Simulation summary

KSrGeO3F [P-6m2] | HSE06@PBE | calculated band gap 4.47 eV
CaTiH5 [Imma] | SevenNet-0 (machine-learned potential) (remark: doubtful: it relaxed to a cell whose proportions differ from the given one's by over 8%) | energy of formation -0.28 eV per atom